| Compound | Symmetry | Functional | Remark | BaPbTi<sub>2</sub>O<sub>6</sub>–CaPbTi<sub>2</sub>O<sub>6</sub> mixing energy (Pmm2 endmembers as reference) [meV/atom] |
|---|---|---|---|---|
| BaCaPb2Ti4O12 | Amm2 | SCAN | doubtful: it relaxed to a cell whose proportions differ from the given one's by over 8% | 2.425 |